First-principles data

Q: What does MACE-MPA-0 (machine-learned potential) give for spinel MgO₄Ti₂ (-1% (001) biaxial strain)?
A: The atomic volume is 11.0 Å³ per atom.

Task: estimate the DFT (PBE) result for cubic Cu₂Te (copper(I) telluride) in F4̄3m, No. 216.
Answer: volumetric mass density 7.571 g/cm3, average nearest-neighbor distance 2.628 Å, lattice parameter a 6.068 Å and average nearest-neighbor distance at the 4-coordinate Te site 2.628 Å
When Cu2Te (hexagonal, P6/mmm) is measured, the density is 7.27 g/cm³.